HSE06 gives monoclinic Be2AsI (C2/m, no. 12) a calculated band gap of 2.4 eV.